With DFT-r2SCAN, we obtain for the H-S pair (H_i–S_C) in 4H-carborundum (4H polytype, charge +1, Cs symmetry, local vibrational mode: the highest of 3, mainly a stretch of Si-H) a fraction of the mode's kinetic energy localized on the defect's H atom of 0.98 and an inclination to the c axis of the motion of the hydrogen atom in the defect of 70 °. Calculations on rutile TiO2 with 1 Er for Ti and 1 interstitial H in 8 formula units (lowest arrangement found, stress-free, space group P1, the ideal rutile cell's axes a ≤ b) with DFT (LDA) (remark: not checked against measurements; undoped rutile TiO2 comes out much too soft; includes local shifts around the defects) yield an average polar displacement of Ti along a of 0.063 Å, a site-averaged Ti polar displacement δb of 0.037 Å, a c component of the average Ti polar displacement of 0.009 Å and an ionic polarization calculated from formal charges of 13.2 μC/cm2. Calculations on a Ta atom (in CH3Cl3Ta; bonded to C and 3 Cl, and to 2 O of the surface) of the adsorbed product of the step O-TaCl4* + AlMe3 → O-TaMeCl3* + AlMe2Cl (earlier: TaCl5 binds at O-H and loses Cl as HCl) on (101) face of alpha-cristobalite SiO2 carrying 4.9 hydroxyls per square nanometre as single silanols (coverage 0.61 per nm²) with r²SCAN ΔSCF on r²SCAN+rVV10 geometries (remark: not checked against measurements; the product may have lower forms; less sure for a transition metal in a compound) yield a Ta 4f7/2 XPS peak shift in binding energy, referenced to Ta with 5 bonded Cl neighbours in TaCl5 vapour of -1.02 eV, an initial-state term of ΔEB(Ta 4f7/2) relative to Ta attached to 5 Cl in TaCl5 gas of -0.41 eV and a screening contribution to the Ta 4f7/2 binding energy shift with respect to Ta bound to 5 Cl atoms in gaseous TaCl5 of -0.61 eV. With harmonic transition-state theory on rev-vdW-DF2, we obtain for CNC(CH3)(O)NC* → CNC(CH3)NC* + O* on Rh(111) (remark: this method missed its lab check on barriers) a log10 kf(200 °C) in s⁻¹ of 11.3, a log10 kf(300 °C) in s⁻¹ of 11.6, a log10 kf(400 °C) in s⁻¹ of 11.8 and a log10 of the reverse reaction rate per site in s⁻¹ at unit coverages and 300 °C of -1.3. Calculations on interstitial Re (Re_i) in c-elemental silicon (charge -1, spin 1, about Td symmetry) with DD-PBE0 on HSE06 geometries (remark: sensitive to the k-mesh) yield a total rhenium spin population of 0.45 electrons and a total silicon spin population of 1.55 electrons. With RPBE//rev-vdW-DF2, we obtain for the Zn(C2H5)2/Ir(111) adsorption system (remark: the same calculation in rev-vdW-DF2 missed its lab check; some starts fell apart, so it may be short-lived) an adsorption energy E_ads (negative = bound) of -0.04 eV and an energy of formation from Zn(s), CH4(g) and H2(g) of 3.73 eV. With r²SCAN+rVV10//rev-vdW-DF2, we obtain for the reaction SiHI3* → SiHI2* + I* on Si-terminated TaSi2(10-12) (remark: not checked against measurements; the surface itself rearranges) a ΔE of reaction with adsorbates at infinite separation of -1.58 eV. Calculations on the reaction O-H* + Si(OEt)4 → O-Si(OEt)3* + EtOH (first ligand exchange) on hydroxylated α-Al2O3(0001), with 15.3 bridging OH per nm² (1.37 nm² cell) with RPBE//r²SCAN+rVV10 (remark: not checked against measurements) yield a reactant adsorption energy (negative if bound) of 0.36 eV, a reaction energy with both reactants and products at infinite separation of 0.52 eV, a reaction energy from separated reactants to separated products, best site found of 0.40 eV, an E(adsorbed products) − E(separated reactants), before desorption of 0.54 eV and a desorption energy of the gaseous product of -0.01 eV. Calculations on Cd on In's site in ZnInGaO4 [R3m] with DFT-r2SCAN yield a d_min(Cd–O), q = -1 of 2.30 Å and a Cd off-site displacement, q = -1 of 0.04 Å. Calculations on the first transition state in the aqueous cleavage of the Si-Si bond of Si(SiH3)3-SiH3 (a cluster model of silicon) by HF2⁻ (3 further explicit waters, etchant at 1 mol/L, associative path; at this point: Si-F forms and 2 H transfers) with B3LYP-D4/C-PCM yield a Si-Si bond distance (bond to the leaving group) of 2.338 Å, an imaginary-mode frequency νi (magnitude) of 67 cm^-1, an interatomic distance r(Si-F) for the developing bond of 2.047 Å and an angle between the forming bond and the leaving-group bond of 88 °. Calculations on the gas-phase dissociation GeN → Ge + N (parent molecule: germanium mononitride) with CCSD(T)//ωB97X-D3(BJ) (remark: not checked against measurements; an atom's spin-orbit lowering may be too small) yield an energy required to break the bond at T = 0 K of 3.44 eV. Calculations on a Ta-for-Hf substitution (TaHf) in cubic HfN (hafnium(III) nitride) [Fm-3m] (rich limits set by the pure elements or spontaneous vacancies, ignoring other compounds) with DFT-r2SCAN (remark: not checked against measurements) yield a defect formation energy of dissolved Ta, Hf-rich chemical potentials, bulk Ta reference of 1.31 eV and a defect formation energy of dissolved Ta, N-rich chemical potentials, bulk Ta reference of 0.42 eV. Calculations on the reaction MoO2Cl2* → MoOCl2* + O* on Mo(111) with r²SCAN+rVV10//rev-vdW-DF2 (remark: this method puts whole depositions too far uphill) yield a ΔE of reaction with adsorbates at infinite separation of -0.16 eV. Calculations on tetrakis(ethylmethylamido)hafnium adsorbed on amorphous Si2N2O with surface coverages of 1.7 nm⁻² for NH2, 3.4 nm⁻² for OH and 3.4 nm⁻² for NH (1.18 nm² cell) with r²SCAN+rVV10 (remark: crowded by its periodic images; one patch of a glass that a learned potential made; the slab has a lower form) yield a d_min(N_molecule–H_surface) of 1.64 Å, a maximum relative elongation of the molecule's Hf–N bonds on adsorption of 3 % and a total Bader charge of the adsorbed molecule of 0.13 e. With RPBE ΔSCF on r²SCAN+rVV10 geometries, we obtain for a C atom (bonded to 3 H and N; one of 10 alike) of intact adsorbed Ta(NMe2)5 on Ru(0001) slab with an ordered (2×2) overlayer of O adatoms in threefold hcp positions (¼ monolayer) (coverage 0.99 per nm²) (remark: its lab check passed, but had no case like this; the hole is probably overscreened in this small cell) a C 1s core-electron binding energy (CEBE) from EF on a scale anchored to one measured line of 285.67 eV. Calculations on the reactant complex of the gas-phase ligand exchange ZrCl4 + SiH(CH3)3 → ZrHCl3 + SiCl(CH3)3 (singlet) with PBE0-D3(BJ)//ωB97X-D3(BJ) (remark: not checked against measurements) yield a H − H(separated reactants) at 298 K of -33.1 kJ mol⁻¹. With PBE0-D3(BJ) on r²SCAN+rVV10 geometries, we obtain for the reaction Si-O + H2 → Si-H + H-O of one molecule with one Si-O bond in amorphous Si28B6P4O75 (BPSG, 3 B : 2 P : 14 Si) (at one 1.62 Å bond picked as typical, with the attacked Si bonded to 4 O, and the leaving O to 2 Si at an angle of 136° to the bond) (remark: the same calculation in r2SCAN+rVV10 missed its lab check on reaction energies; the glass is a bond-switching model) an energy of reaction from the separated gas molecule and glass, negative when energetically favored of 1.19 eV. Calculations on the band of the Si-N stretch of NH2 bonded to Si (mixed with the motion of the slab's own bonds; bend of NH bonded to two Si; one mode per cell) at the reacting site after the step N-HfCl3* + NH3 → N-HfCl2(NH2)* + HCl (earlier: HfCl4 binds at N-H and loses Cl as HCl) on β-Si3N4(0001) covered with NH2 (6.0 nm⁻²) and NH (6.0 nm⁻²) (1.5 nm² cell) with r²SCAN+rVV10 (remark: not checked against measurements; the product may have lower forms) yield a per-cell infrared absorption intensity for light polarized normal to the surface of 2.3 km/mol. Calculations on NH2 on fluorinated bixbyite In2O3(111) (3.4 bridging F/nm²) (coverage 0.56 per nm², intact) with r²SCAN+rVV10 yield a highest harmonic vibrational frequency of the adsorbate of 3531 cm^-1. Calculations on the aqueous cleavage of the Ge-O bond of GeCl(OH)2-OGeH3 (a cluster model of GeO2) by HF2⁻ (3 further explicit waters, etchant at 1 mol/L, associative path) with LC-ωPBE-D3(BJ)/SMD//B3LYP-D4 (remark: this method missed its lab check; the change with temperature is unreliable) yield a decadic logarithm of the Eyring–Polanyi rate per bond in s⁻¹ at 80 °C with etchant at 1 mol dm⁻³ of 6.4. With DFT-PBEsol, we obtain for monoclinic (P21/c) HfO2 with B on 6.25% of the cation sites and compensating vacancies on 1.56% of the O sites (stress-free, one quasi-random Hf30B2O63 cell) (remark: not checked against measurements) a relative energy (polar Pca2_1 phase = 0) of -60.2 meV per formula unit. With DFT-PBEsol, we obtain for monolayer Ga2S3 in the α-In2Se3 structure (at +2% biaxial strain, uniform polarization reversal at fixed lattice) (remark: not checked against measurements) a switching barrier of 94.22 meV per 5-atom cell. Calculations on one added water molecule (whole or as two hydroxyls) in amorphous In-Ga oxide (In:Ga = 1:5) (at a site beside a void where it rests at charge 0 as two hydroxyls, with O bonded to Ga at 1.85 Å, Ga at 2.17 Å, and O bonded to Ga at 1.87 Å, Ga at 1.94 Å, Fermi level at the conduction band minimum, against water vapour) with HSE06 (relaxed in HSE06) (remark: a learned potential made the glass; not checked against measurements, and a related check on crystals missed; without dispersion; one site in one model) yield an E_f (q = 0) of -0.38 eV. With ωB97X-D3(BJ), we obtain for the reactant complex of the gas-phase abstraction WH2Cp2 + Cl → WHCp2 + HCl (doublet) a d(W–H) for the bond broken by the reaction of 1.69 Å, a Mayer bond index of the W-H bond that the reaction cleaves of 0.88, a Cl–H separation for the bond created by the reaction of 2.66 Å and a Mayer bond order of the Cl–H bond formed in the reaction of 0.00.